Simulation summary

In2Cu2B in Immm
functional: PBEsol
frequency of the lowest Γ-point optical mode (negative values denote imaginary frequencies): 91.63 cm^-1

BaThRbCsS4 in P2/m
functional: r²SCAN
volume per atom: 33.2 A^3/atom